With hybrid DFT (HSE06), we obtain for a W_Si center in 3C-SiC (space group F-43m, #216) (3C, charge state +1, spin-1/2, near-D2d point group) a net spin magnetization summed over all C sites of 0.13 electrons, a net spin magnetization summed over all Si sites of 0.16 electrons and a net spin magnetization summed over all W sites of 0.71 electrons.